PBE0 predicts that In4Al5Ga3P6As6 (space group P1) (remark: doubtful: it includes the strain energy of another functional's geometry) has a mixing enthalpy with respect to P1 In₂Ga₄P₃As₃ and P1 In₂Al₄P₃As₃ of 1.442 meV/atom.